DFT results

We ran r²SCAN on the (010) surface of MnB4 in Pnnm (10.7 Å film) and found that its largest spin moment on one atom is 1.856 μB.
We ran HISS on DyAgTe2 in P-421m and found that its largest spin moment on one atom is 5.015 μB.
When Ba2PoMnO6(110) surface in #225 (film thickness 5.8 Å) is calculated with r²SCAN (remark: not the ground state), the largest spin moment on one atom is 2.393 μB.
When Cu8Cr(100) surface in #139 (film thickness 7.6 Å) is calculated with HISS (remark: doubtful: the result may have an error that comes from the set-up or the analysis), the largest spin moment on one atom is 3.929 μB.
We ran HSE on V2In2O7(110) surface in #12 (film thickness 5.1 Å) and found that its largest spin moment on one atom is 0.308 μB.
We ran r²SCAN on a neutral Sc vacancy (site 3 of 3) in Sc2GeO5 in C2/c (48-atom cell) and found that its largest spin moment on one atom is 0.766 μB.
We ran MS-PBEl on CuRb2Cl2Br2 in #14 (remark: doubtful: the moment doesn't fit the electron count, so bands are partly filled on this k-mesh) and found that its largest spin moment on one atom is 0.194 μB.
We ran GGA-PBEsol on V2Sc2O7 in #12 and found that its largest spin moment on one atom is 0.770 μB.
We ran HSE on S_{Cl} (12-fold site) in SrBa2Cl6 in #189 (1 of 36 replaced) (remark: doubtful) and found that its largest spin moment on one atom is 0.784 μB.
When a (001) film of MnBiSe2Br (about 13 Å thick) is calculated with HSE (remark: not the ground state), the largest spin moment on one atom is 4.545 μB.
When the (110) surface of MgCe in Pm-3m (8.0 Å film) is calculated with GGA-PBEsol, the largest spin moment on one atom is 1.031 μB.
When FeK2O6I in #225 is calculated with AM05+U (remark: not the ground state), the largest spin moment on one atom is 4.224 μB.
When Cu4CoSi2S7 in C2 is calculated with r²SCANh (remark: not the ground state), the largest spin moment on one atom is 2.456 μB.
We ran GGA-PBEsol on spinel Ga2MnO4 (remark: not the ground state) and found that its largest spin moment on one atom is 4.371 μB. In the lab, Ga2MnO4 (Fd-3m) shows an ordered moment of 3.6 μB (spinel, for Mn, Mn2+ on tetrahedral A sites, neutron diffraction).
We ran HSE on neutral V_{Cr} in PtCr2WN in #123 (40-atom simulation cell) and found that its largest spin moment on one atom is 2.774 μB.
When UNa2I6 in #148 is calculated with r²SCAN+SOC, the largest spin moment on one atom is 2.107 μB and the largest orbital moment on one atom, in size is 1.191 μB.
When OsCrKO6 in #149 is calculated with r²SCAN (remark: not the ground state), the largest spin moment on one atom is 2.110 μB.
When Gd2OS2(010) surface in #14 (film thickness 10.4 Å) is calculated with HSE, the largest spin moment on one atom is 6.938 μB.
When the (010) surface of V2Ti2O7 in C2/m (4.3 Å film) is calculated with HSE, the largest spin moment on one atom is 1.574 μB.
When W_{Zr} in monoclinic ZrO2 (1 of 8 replaced) is calculated with r²SCAN (remark: doubtful: differences from other cells or methods may come from unequal k-meshes, smearings or other settings), the largest spin moment on one atom is 1.045 μB.
When Y3NiAlS7 in P63 is calculated with SCAN+rVV10, the largest spin moment on one atom is 1.412 μB.
When an ultrathin sheet of CuSO4 in #11 (1 monolayer) is calculated with HISS (remark: not the ground state), the largest spin moment on one atom is 0.789 μB.
We ran rVV10 on CuC4N2H4Cl2 in #12 and found that its largest spin moment on one atom is 0.541 μB.
When C_{O} (site 4 of 5) in triclinic CaGe2O5 (with 5% carbon) is calculated with GGA-PBEsol (remark: doubtful: two programs disagree under PBEsol), the largest spin moment on one atom is 0.999 μB.
We ran PBEsol+SOC on MnBeTe2 in Cm (remark: not the ground state) and found that its largest spin moment on one atom is 4.289 μB and its largest orbital moment on one atom, in size is 0.023 μB.
We ran r²SCAN on a (110) film of FePd2Zn (about 8 Å thick, with In for the outermost Zn) and found that its largest spin moment on one atom is 3.304 μB.
When rutile NiF2 is calculated with LDA, the largest spin moment on one atom is 1.564 μB. In the lab, NiF2 (P42/mnm) shows an ordered moment of 2 μB (tetragonal, for Ni, 23 K).
When Bi2MnS4 in #141 is calculated with LDA, the largest spin moment on one atom is 4.265 μB.
When Ni2ZnLi3Na3O6 in #157 is calculated with HSE, the largest spin moment on one atom is 1.602 μB.
We ran HISS on the (0001) surface of NiGeO3 in R-3 (9.1 Å film) and found that its largest spin moment on one atom is 1.769 μB.
We ran TASK on Cu2MnTeO6 in #146 (remark: doubtful: the moment doesn't fit the electron count, so bands are partly filled on this k-mesh) and found that its largest spin moment on one atom is 3.295 μB.
When the (010) surface of In2CrTeO8 in Cmmm (3.4 Å film) is calculated with r²SCAN, the largest spin moment on one atom is 1.896 μB.